First-principles data

crystal	case	functional	remark	result
the aqueous cleavage of the Sb-O bond of Sb(OH)2-OSb(OH)2 (a cluster model of the native oxide of a III-V compound of Sb) by HF2⁻	3 further explicit waters, etchant at 1 mol/L, associative path	PBE0-D3(BJ)/SMD//B3LYP-D4	this method missed its lab check; the change with temperature is unreliable	log10 of the Eyring rate per bond in s⁻¹ (80 °C, 1 mol/L of etchant) 6.9
Si–N bond-breaking reaction between H3PO4 and Si(NH2)3-NH2 (silicon nitride in the cluster approximation) under aqueous conditions	microsolvated by 3 extra waters, 1 mol/L etchant, associative route	r2SCAN-D4/SMD//B3LYP-D4	this method missed its lab check; the change with temperature is unreliable; ωB97M-V's Si-N barriers are far below those from measured etch rates	log10 of the Eyring rate per bond in s⁻¹ (80 °C, 1 mol/L of etchant) 6.6; log10 of the Eyring rate per bond in s⁻¹ (160 °C, 1 mol/L of etchant) 7.7
HF-induced Si–O bond rupture in aqueous solution for the borosilicate glass model Si(OH)3-OB(OH)2	microsolvated by 3 extra waters, 1 mol/L etchant, associative route	DLPNO-CCSD(T)/CBS//B3LYP-D4 plus ωB97M-V/SMD solvation	this method missed its lab check; the change with temperature is unreliable	log10 of the Eyring rate per bond in s⁻¹ (80 °C, 1 mol/L of etchant) 0.1
oxidation of the Ge–H bond in the germanium cluster model GeH2(GeH3)-H by HO2⁻ in water	oxidation by a one-step mechanism, 1 mol dm⁻³ etchant, 3 explicit water molecules added	LC-ωPBE-D3(BJ)/SMD//B3LYP-D4	this method missed its lab check; the change with temperature is unreliable; B3LYP-D4 and ωB97M-V disagree, so the saddle may be misplaced; ωB97M-V's barriers for Ge and SiGe are far above those from measured etch rates	log10 of the Eyring rate per bond in s⁻¹ (80 °C, 1 mol/L of etchant) -12.5
Si-Si scission by H2O(l) (Si model cluster: Si(SiH3)2(OH)-SiH3)	in neat water with 3 additional explicit waters, associative route	PBE0-D3(BJ)/SMD//B3LYP-D4	this method missed its lab check; the change with temperature is unreliable	log10 of the Eyring rate per bond in s⁻¹ (80 °C, in pure water) -3.9; log10 of the Eyring rate per bond in s⁻¹ (160 °C, in pure water) -2.3
Si-Si scission by H2O(l) (Si model cluster: Si(SiH3)F2-SiH3)	in neat water with 3 additional explicit waters, associative route	r2SCAN-D4/SMD//B3LYP-D4	this method missed its lab check; the change with temperature is unreliable	log10 of the Eyring rate per bond in s⁻¹ (80 °C, in pure water) 1.0; log10 of the Eyring rate per bond in s⁻¹ (160 °C, in pure water) 1.6
the aqueous cleavage of the Si-N bond of SiF3-NH2 (a cluster model of silicon nitride) by HF	3 further explicit waters, etchant at 1 mol/L, associative path	DLPNO-CCSD(T)/CBS//B3LYP-D4 plus ωB97M-V/SMD solvation	this method missed its lab check; the change with temperature is unreliable; ωB97M-V's Si-N barriers are far below those from measured etch rates	log10 of the Eyring rate per bond in s⁻¹ (80 °C, 1 mol/L of etchant) 1.3
cleavage of the Si–H bond in the silicon cluster model SiH(SiH3)2–H by NH3 in aqueous solution	3 additional explicit water molecules, 1 M etchant, direct pathway without adduct formation	DLPNO-CCSD(T)/CBS//B3LYP-D4 plus ωB97M-V/SMD solvation	this method missed its lab check; the change with temperature is unreliable; rough, as its top isn't a saddle	log10 of the Eyring rate per bond in s⁻¹ (80 °C, 1 mol/L of etchant) -15.2
Si-N bond breaking by HF(aq) plus H3O⁺(aq) in SiCN modeled as a Si(CH3)(OH)2-NHSiH3 cluster	3 more waters included explicitly, 1 mol dm⁻³ etchant with its components already associated, proceeds associatively	r2SCAN-D4/SMD//B3LYP-D4	this method missed its lab check; the change with temperature is unreliable; ωB97M-V's Si-N barriers are far below those from measured etch rates	log10 of the Eyring rate per bond in s⁻¹ (80 °C, 1 mol/L of preassociated etchant) 7.9
H3PO4 attack on SiH2(OH)–OSiH3 (molecular model of hydridosilsesquioxane) in water with cleavage of the Si–O bond	microsolvated by 3 extra waters, 1 mol/L etchant, associative route	PBE0-D3(BJ)/SMD//B3LYP-D4	this method missed its lab check; the change with temperature is unreliable	log10 of the Eyring rate per bond in s⁻¹ (80 °C, 1 mol/L of etchant) 1.6; log10 of the Eyring rate per bond in s⁻¹ (160 °C, 1 mol/L of etchant) 1.8
NH3-induced Si–F bond rupture in Si(OH)3-F in aqueous media	microsolvated by 3 extra waters, 1 mol/L etchant, associative route	r2SCAN-D4/SMD//B3LYP-D4	this method missed its lab check; the change with temperature is unreliable	log10 of the Eyring rate per bond in s⁻¹ (80 °C, 1 mol/L of etchant) 2.0
the aqueous cleavage of the Si-N bond of Si(NHSiH3)2F-NHSiH3 (a cluster model of silicon nitride) by water (helped by H3PO4)	3 further explicit waters, etchant at 1 mol/L, associative path	PBE0-D3(BJ)/SMD//B3LYP-D4	this method missed its lab check; the change with temperature is unreliable; ωB97M-V's Si-N barriers are far below those from measured etch rates	log10 of the Eyring rate per bond in s⁻¹ (80 °C, 1 mol/L of etchant) 4.0; log10 of the Eyring rate per bond in s⁻¹ (160 °C, 1 mol/L of etchant) 4.1
OH⁻ attack on Ge(OH)3-F in water leading to Ge–F cleavage	microsolvated by 3 extra waters, 1 mol/L etchant, associative route	DLPNO-CCSD(T)/CBS//B3LYP-D4 plus ωB97M-V/SMD solvation	this method missed its lab check; the change with temperature is unreliable	log10 of the Eyring rate per bond in s⁻¹ (80 °C, 1 mol/L of etchant) 7.7
aqueous cleavage of the Si-O bond of SiF2-O in the ring SiF2O(SiH2O)3 (a cluster model of SiO2) by OH⁻	microsolvated by 3 extra waters, 1 mol/L etchant, associative route	PBE0-D3(BJ)/SMD//B3LYP-D4	this method missed its lab check; the change with temperature is unreliable	log10 of the Eyring rate per bond in s⁻¹ (80 °C, 1 mol/L of etchant) 4.4
aqueous-phase H2O2 oxidation of the Ge-H bond in GeH3-H	oxidation by a one-step mechanism, 1 mol dm⁻³ etchant, 3 explicit water molecules added	ωB97M-V/C-PCM//B3LYP-D4	this method missed its lab check; the change with temperature is unreliable; B3LYP-D4 and ωB97M-V disagree, so the saddle may be misplaced; probably too high, as this functional overestimates saddles with a long O-O bond; ωB97M-V's barriers for Ge and SiGe are far above those from measured etch rates	log10 of the Eyring rate per bond in s⁻¹ (80 °C, 1 mol/L of etchant) -14.2
the aqueous cleavage of the Ge-Si bond of Ge(SiH3)F2-SiH3 (a cluster model of SiGe) by HF2⁻	3 further explicit waters, etchant at 1 mol/L, associative path	PBE0-D3(BJ)/SMD//B3LYP-D4	this method missed its lab check; the change with temperature is unreliable; B3LYP-D4 and ωB97M-V disagree, so the saddle may be misplaced; ωB97M-V's barriers for Ge and SiGe are far above those from measured etch rates	log10 of the Eyring rate per bond in s⁻¹ (80 °C, 1 mol/L of etchant) -10.4
the aqueous cleavage of the Ge-O bond of Ge(OH)3-OSiH3 (a cluster model of SiGe's oxide) by NH3	3 further explicit waters, etchant at 1 mol/L, associative path	r2SCAN-D4/SMD//B3LYP-D4	this method missed its lab check; the change with temperature is unreliable	log10 of the Eyring rate per bond in s⁻¹ (80 °C, 1 mol/L of etchant) 3.8
the aqueous cleavage of the In-O bond of In(OH)2(H2O)-OZn(OH)(H2O)2 (a cluster model of an oxide of In, Ga, Zn or Sn, such as IGZO or ITO) by HF2⁻	3 further explicit waters, etchant at 1 mol/L, a path on which the metal first binds the new group	ωB97M-V/C-PCM//B3LYP-D4	this method missed its lab check; the change with temperature is unreliable; the metal has fewer neighbors than in many solids, so may react far more easily than its film; the metal may hold too few waters; ωB97M-V's barriers on metals are below measured ones; forms with a further bridge, which can be much lower, were left out	log10 of the Eyring rate per bond in s⁻¹ (80 °C, 1 mol/L of etchant) 7.4
Hf–O bond cleavage in Hf(OH)3-OHf(OH)3 (a cluster model of HfO2) by H2PO4⁻ in aqueous solution	pathway with the entering group first bound to the metal, at 1 M etchant with 3 more explicit waters	ωB97M-V/C-PCM//B3LYP-D4	this method missed its lab check; the change with temperature is unreliable; the metal has fewer neighbors than in many solids, so may react far more easily than its film; the metal may hold too few waters; ωB97M-V's barriers on metals are below measured ones; forms with a further bridge, which can be much lower, were left out	log10 of the Eyring rate per bond in s⁻¹ (80 °C, 1 mol/L of etchant) -2.3; log10 of the Eyring rate per bond in s⁻¹ (160 °C, 1 mol/L of etchant) 0.2
Si-O hydrolysis of Si(NH2)(OH)2-OSiH3 (SiON cluster model) by H2O(l)	in neat water with 3 additional explicit waters, associative route	ωB97M-V/C-PCM//B3LYP-D4	this method missed its lab check; the change with temperature is unreliable; probably overstates the barrier, as another protonated group would leave first	log10 of the Eyring rate per bond in s⁻¹ (80 °C, in pure water) 1.9; log10 of the Eyring rate per bond in s⁻¹ (160 °C, in pure water) 2.2
H2F3⁻-induced Si–Si cleavage of Si(SiH3)(OH)2-SiH3 in water (cluster model for Si)	microsolvated by 3 extra waters, 1 mol/L etchant, associative route	ωB97M-V/C-PCM//B3LYP-D4	this method missed its lab check; the change with temperature is unreliable	log10 of the Eyring rate per bond in s⁻¹ (80 °C, 1 mol/L of etchant) 3.6
the aqueous cleavage of the Si-O bond of Si(CH3)3-OSi(OH)3 (a cluster model of a silylated oxide or low-k film) by F⁻ with NH4⁺	3 further explicit waters, etchant at 1 mol/L, its parts already together, associative path	r2SCAN-D4/SMD//B3LYP-D4	this method missed its lab check; the change with temperature is unreliable	log10 of the Eyring rate per bond in s⁻¹ (80 °C, 1 mol/L of preassociated etchant) -1.6
H2O2-induced oxidation in water of the Al–Sb linkage in an Al(OH)2(H2O)–SbH2 cluster representing AlSb	3 extra explicit H2O, [etchant] = 1 M, multistep oxidation pathway	PBE0-D3(BJ)/SMD//B3LYP-D4	this method missed its lab check; the change with temperature is unreliable; the metal has fewer neighbors than in many solids, so may react far more easily than its film; the metal may hold too few waters; ωB97M-V's barriers on metals are below measured ones	log10 of the Eyring rate per bond in s⁻¹ (80 °C, 1 mol/L of etchant) 5.9
the aqueous cleavage of the Si-N bond of Si(OH)3-NHSiH3 (a cluster model of silicon nitride) by HF with HCl	3 further explicit waters, etchant at 1 mol/L, its parts already together, associative path	r2SCAN-D4/SMD//B3LYP-D4	this method missed its lab check; the change with temperature is unreliable; ωB97M-V's Si-N barriers are far below those from measured etch rates	log10 of the Eyring rate per bond in s⁻¹ (80 °C, 1 mol/L of preassociated etchant) 8.1
Br2-induced oxidation in water of the Ge–Te linkage in a GeH2(OH)–TeGeH3 cluster representing GeTe	3 extra explicit H2O, [etchant] = 1 M, multistep oxidation pathway	r2SCAN-D4/SMD//B3LYP-D4	this method missed its lab check; the change with temperature is unreliable; rough, as its top isn't a saddle	log10 of the Eyring rate per bond in s⁻¹ (80 °C, 1 mol/L of etchant) 6.7
aqueous cleavage of the Si-O bond of Si(OSi(OH)3)(OH)2-OSi(OH)3 (a cluster model of SiO2) by HF with H3O⁺	3 more waters included explicitly, 1 mol dm⁻³ etchant with its components already associated, proceeds associatively	PBE0-D3(BJ)/SMD//B3LYP-D4	this method missed its lab check; the change with temperature is unreliable	log10 of the Eyring rate per bond in s⁻¹ (80 °C, 1 mol/L of preassociated etchant) 3.0
Si-H scission by HF2⁻ (aq., Si(GeH3)(SiH3)2-H cluster for SiGe)	3 additional explicit water molecules, 1 M etchant, direct pathway without adduct formation	ωB97M-V/C-PCM//B3LYP-D4	this method missed its lab check; the change with temperature is unreliable	log10 of the Eyring rate per bond in s⁻¹ (80 °C, 1 mol/L of etchant) -2.4
Si–N bond cleavage by HF2⁻ at Si(OH)2-NH in the Si(OH)2NH(SiH2NH)3 ring (silicon nitride cluster model) in aqueous solution	microsolvated by 3 extra waters, 1 mol/L etchant, associative route	LC-ωPBE-D3(BJ)/SMD//B3LYP-D4	this method missed its lab check; the change with temperature is unreliable; ωB97M-V's Si-N barriers are far below those from measured etch rates	log10 of the Eyring rate per bond in s⁻¹ (80 °C, 1 mol/L of etchant) 2.2
HF2⁻-induced splitting of the Si–N bond of the water-solvated silicon nitride cluster Si(NH2)(OH)2-NHSiH3	microsolvated by 3 extra waters, 1 mol/L etchant, associative route	r2SCAN-D4/SMD//B3LYP-D4	this method missed its lab check; the change with temperature is unreliable; probably overstates the barrier, as another protonated group would leave first; ωB97M-V's Si-N barriers are far below those from measured etch rates	log10 of the Eyring rate per bond in s⁻¹ (80 °C, 1 mol/L of etchant) 5.5
the aqueous cleavage of the Si-O bond of Si(CH3)3-OSi(OH)3 (a cluster model of a silylated oxide or low-k film) by water (helped by acetic acid)	3 further explicit waters, etchant at 1 mol/L, direct path with no adduct	ωB97M-V/C-PCM//B3LYP-D4	this method missed its lab check; the change with temperature is unreliable	log10 of the Eyring rate per bond in s⁻¹ (80 °C, 1 mol/L of etchant) -3.1
the aqueous cleavage of the Al-O bond of Al(OH)2(H2O)-OAl(OH)2(H2O) (a cluster model of Al2O3) by H2SO4	3 further explicit waters, etchant at 1 mol/L, its parts already together, a path on which the metal first binds the new group	LC-ωPBE-D3(BJ)/SMD//B3LYP-D4	this method missed its lab check; the change with temperature is unreliable; the metal has fewer neighbors than in many solids, so may react far more easily than its film; the metal may hold too few waters; ωB97M-V's barriers on metals are below measured ones; forms with a further bridge, which can be much lower, were left out	log10 of the Eyring rate per bond in s⁻¹ (80 °C, 1 mol/L of preassociated etchant) 2.9; log10 of the Eyring rate per bond in s⁻¹ (160 °C, 1 mol/L of preassociated etchant) 4.4
aqueous cleavage of the Si-As bond of SiH2(OH)-AsH2 (a cluster model of arsenic-doped silicon) by HF	microsolvated by 3 extra waters, 1 mol/L etchant, associative route	DLPNO-CCSD(T)/CBS//B3LYP-D4 plus ωB97M-V/SMD solvation	this method missed its lab check; the change with temperature is unreliable	log10 of the Eyring rate per bond in s⁻¹ (80 °C, 1 mol/L of etchant) 0.9